Simulation summary

[PET-OMat-S (machine-learned potential)] Ga3P2As (P3m1), (11-20) surface, 3.9 Å film: E_surf = 0.52 J/m2
[DFT-PBE] NbInN₂ (P4/mmm, no. 123): calculated band gap = 0.00 eV